DFT results

[HSE12s] Co4HfNbSi4 (Cmmm), +0.8% uniaxial strain along [100]: calculated band gap = 0.00 eV
[DFT-HSE06] orthorhombic As1 La4 Te3 (Cmmm): calculated band gap = 0.00 eV
[DFT-HSE06] tetragonal Ca1 Ni2 Y1 (P4/mmm), at the lattice parameters of CaYPt2: calculated band gap = 0.00 eV
[DFT-PBEsol] tetragonal Au1 Cs2 H5 (I4mm): calculated band gap = 1.28 eV